First-principles data

a shorted capacitor of tetragonal (P4mm) BaTiO3 (001) on SrO-ended SrRuO3(001) and under TiN(001) (17 cation planes thick, ending in TiO2, cubic perovskite SrRuO3 and rock-salt TiN strained to fit the film, abrupt single-domain model, polarized away from the top interface, reached by spontaneous reversal from the opposite polarity, at the interface that the polarization points away from) was studied in r2SCAN+rVV10 (remark: not checked against measurements; the top electrode is strained by up to 6.1%), where its areal density of contacts from the film's Ti to the electrode's Ti equals 25.4 per nm², its shortest length of contacts from the film's Ti to the electrode's Ti equals 2.91 Å and its mean length of contacts from the film's Ti to the electrode's Ti equals 2.95 Å.